Computed values

| crystal | case | method | remark | result |
|---|---|---|---|---|
| H2O adsorbed on Si-terminated Mo3Si(110) | - | detailed balance with unit sticking on optB88-vdW//rev-vdW-DF2 | the same calculation in rev-vdW-DF2 missed its lab check on binding energies | log10 k_des (s⁻¹) at 200 °C 9.8; log10 k_des (s⁻¹) at 300 °C 10.8; log10 k_des (s⁻¹) at 400 °C 11.4 |
| gas-phase oxygen transfer Ru(tmm)(CO)2 + N2O → RuO(tmm)(CO)2 + N2 | tmm: trimethylenemethane | PBE0-D3(BJ)//ωB97X-D3(BJ) | the same calculation in ωB97M-V missed its lab check on activation energies | ΔH‡(298 K) relative to separated reactants on the triplet surface 181.1 kJ/mol |
| Rh_3 cluster adsorbed on Ti(0001) | lowest-energy flat-lying configuration | PBEsol | includes a change of the slab's own moment; the program warned about an electronic state; the slab's magnetism may be an artefact | d_min(Rh-Rh) in the cluster 2.76 angstrom; minimum distance to surface Ti atoms 2.29 angstrom; m_s of the cluster (Hirshfeld, net) 0.0 μB; cluster–support adhesion energy, E_adh (gas-phase cluster fixed in the adsorbed geometry as reference, positive for binding) 18.43 eV |
| elementary step SiFI* + * → SiF* + I* on C54-TiSi2(111) with Si termination | - | rev-vdW-DF2 | not checked against measurements | reaction energy at infinite separation of the adsorbed species -0.06 eV |